- PdSbZr in Pnma, no. 62, r2SCAN cell and atomic positions, with c > a > b: PBEsol ρλ along the a axis at constant λ 20.7 ×10⁻¹⁶ Ω m², product of bulk resistivity and electron mean free path for current along b, with constant mean free path 40.1 ×10⁻¹⁶ Ω m², ρλ along the c axis at constant λ 28.4 ×10⁻¹⁶ Ω m², constant-mean-free-path ρλ (harmonic mean over the three principal axes) 27.7 ×10⁻¹⁶ Ω m²
- Cu substituting for Al at the coincidence interface of Al3Sc(111) with Ta-terminated WC-type TaN(0001), most stable site, one solute atom per 0.87 nm², matched at 1:4 surface cells, rotated by 0°, TaN strained by -1.6% and -1.6%: r2SCAN (remark: an idealized interface, with no sites tried inside the TaN) solute-to-nearest-Al distance for the Cu solute 2.77 Å, solute-to-nearest-Sc distance for the Cu solute 2.86 Å, Voronoi volume VV of solute Cu 16.7 Å3